Computed values

Calculations on Dy2CdTe4 in Fd-3m with r2SCAN+rVV10 yield a formation enthalpy of -1.32 eV per atom.
Calculations on tetragonal MoGaGe2 in P4_2/mnm with DFT (r2SCAN) yield a G-modulus of 59 GPa and a Young's modulus (Y) of 152 GPa.
Calculations on trigonal Ac4IrCTeI in P3m1 with DFT (r2SCAN) yield a formation enthalpy of -1.03 eV per atom.
With r2SCAN+U, we obtain for orthorhombic NiMnO3 in Pnma a theoretical density of 5.88 g/cm3 and an energy above the lowest-energy combination of other phases of 166 meV/atom.
With DFT (PBEsol), we obtain for rock-salt LaTe in Fm-3m a theoretical density of 6.78 g/cm3 and a DOS at EF of 0.72 per eV per atom. As measured, it has a density of 6.68 g/cm³ (cubic, theoretical density).
Calculations on orthorhombic Na4CuO3 in Immm with r2SCAN+U with independent particles and r2SCAN+U's gap, at long wavelengths yield a Δn(ω→0) in the IPA of 0.531 and a static refractive index in the independent-particle approximation of 2.01.
With DFT (r2SCAN), we obtain for trigonal La4Nb4W5O27 in P-3c1 a mean atomic volume of 13.5 Å3/atom.
With hybrid DFT (HSE06), we obtain for La2Bi2Ti3O12 in I4/mmm a formation enthalpy of -2.82 eV per atom.